Simulation summary

ordered Mg0.25Zn0.75Se [P-43m], substitutional Si impurity at the Se site, ordered phase of the alloy by DD-RSH-CAM -> nearest-neighbour Si–Zn distance, charge state 0 2.40 Å, displacement of Si from the lattice site in charge state 0 0.15 Å, nearest-neighbour Si–Zn distance, charge state -1 2.36 Å, displacement of Si from the lattice site in charge state -1 0.16 Å, nearest-neighbour Si–Zn distance, charge state -2 2.32 Å, displacement of Si from the lattice site in charge state -2 0.06 Å